DFT results

Compound & System & Functional & Remark & Result \\
\hline
clean (100) facet of TiN & ordered monolayer of the carboxylic acid C13H26O2 (R-COOH → RCOO* + ½ H2, R = dodecyl), 3.2 molecules per nm², 2 per cell & r2SCAN+rVV10 on rev-vdW-DF2 geometries & this kind of calculation missed its lab check; such changes were mostly too negative & work function change upon coating 0.31 eV \\
bare rutile SnO2(110) & ordered monolayer of the thiol C8H18S (R-SH → RS* + H*, R = octyl, H* on a surface anion), 2.33 molecules per nm², 1 per cell & BEEF-vdW on rev-vdW-DF2 geometries & this kind of calculation missed its lab check; sensitive to the slab's thickness; such changes were mostly too negative & surface-dipole contribution to the work function change on coating (vacuum-level step, no band bending) -1.29 eV \\